Calculations on the reaction MoF5* + H2 → MoHF4* + HF on TiN(111), with a full layer of O in the places of the next N, and H on one O in three, carrying the product of O-H* + MoF6 → O-MoF5* + HF (0.93 nm² cell) with r2SCAN+rVV10 yield a H-F distance at the transition state (a bond that the reaction forms) of 1.15 Å, a Mo-H distance at the transition state (a bond that the reaction forms) of 1.83 Å, a H-H distance at the transition state (a bond that the reaction breaks) of 1.00 Å, a Mo-F distance at the transition state (a bond that the reaction breaks) of 2.14 Å, a lower bound on the transition state's imaginary frequency of 635 cm-1 and a zero-point correction to the transition-state energy (relative to the separated reactants) of 0.13 eV.
With r2SCAN+rVV10, we obtain for the reaction Ge-H* + MoF6 → Ge-MoF5* + HF on dimerized (100) face of Si₀.₅Ge₀.₅ (2×1 reconstruction, every dimer atom singly H-terminated) (1.22 nm² periodic slab model) (remark: one random arrangement of the alloy) a H-F distance at the transition state (a bond that the reaction forms) of 1.24 Å, a Mo-Ge distance at the transition state (a bond that the reaction forms) of 3.10 Å, a Ge-H distance at the transition state (a bond that the reaction breaks) of 1.78 Å and a lower bound on the transition state's imaginary frequency of 896 cm-1.
With r2SCAN+rVV10, we obtain for the reaction O-H* + MoF6 → O-MoF5* + HF (with that O pulled off the surface in the product's settled form) on amorphous InGaZnO₄ surface with an OH density of 6.9 nm⁻² (1.16 nm² periodic slab model) (remark: one patch of a glass that a learned potential made; other bonds change too; the slab has a lower form) a H-F distance at the transition state (a bond that the reaction forms) of 1.04 Å, a Mo-O distance at the transition state (a bond that the reaction forms) of 1.74 Å, a O-H distance at the transition state (a bond that the reaction breaks) of 1.33 Å and a lower bound on the transition state's imaginary frequency of 64 cm-1.